r2SCAN linear response run on HfNiN2 (space group I4_1/amd) finished: Curie-Weiss temperature by linear response = -567 K
r2SCAN linear response run on Ru2SrO6 (space group P-31m), transition: Néel finished: Curie-Weiss temperature by linear response = -894 K, magnon bandwidth by linear response = 170 meV, magnon speed by linear response = 60.6 km/s
r2SCAN linear response run on Na2CoS2 (space group Ibam), transition: Néel finished: Curie-Weiss temperature by linear response = -505 K, magnon bandwidth by linear response = 91 meV, magnon speed by linear response = 39.7 km/s
r2SCAN linear response run on ReSnF8 (space group P4/mmm), transition: Néel finished: Curie-Weiss temperature by linear response = -481 K, magnon bandwidth by linear response = 98 meV, magnon speed by linear response = 42.0 km/s
PBE linear response run on PtNiO2 (space group R-3m), transition: Curie finished: Curie-Weiss temperature by linear response = 305 K
r2SCAN linear response run on CrFeMn2O6 (space group R3), transition: Curie finished: Curie-Weiss temperature by linear response = -615 K, magnon bandwidth by linear response = 137 meV, spin-wave stiffness by linear response = 513 meV Å²
PBE+U linear response run on Cs2Cu3SnF12 (space group R-3m), transition: Curie finished: Curie-Weiss temperature by linear response = -166 K
PBE+U linear response run on CrMnKTe2 (space group P4_2/mmc), transition: Néel finished: Curie-Weiss temperature by linear response = -1258 K, magnon bandwidth by linear response = 96 meV, magnon speed by linear response = 30.7 km/s
PBE linear response run on GaNi4Mn2Ge (space group R-3m), transition: Curie finished: Curie-Weiss temperature by linear response = 479 K, magnon bandwidth by linear response = 75 meV
r2SCAN linear response run on MnLiAs (space group P4/nmm), transition: Néel finished: Curie-Weiss temperature by linear response = -2201 K
r2SCAN linear response run on Fe2CsTe3 (space group Cmcm), transition: Néel finished: Curie-Weiss temperature by linear response = -888 K, magnon bandwidth by linear response = 260 meV, magnon speed by linear response = 76.2 km/s
PBE linear response run on Co4Fe3Si (space group Im-3m), transition: Curie finished: Curie-Weiss temperature by linear response = 1385 K, magnon bandwidth by linear response = 1172 meV